Calculated properties

Task: estimate the r²SCAN+rVV10 result for the reaction AsH3(g) → AsH2* + H* (dissociative adsorption; AsH2 goes to the Al atom and H to the N atom) at two bonded surface atoms (bare Al and bare N) on adsorbate-free AlN(10-10) (A_cell = 1.23 nm²) (remark: charges from the smooth valence density).
Answer: TS Bader charge summed over the atoms from the gas -0.11 e and net Bader charge on the gas-derived atoms with the products adsorbed -0.28 e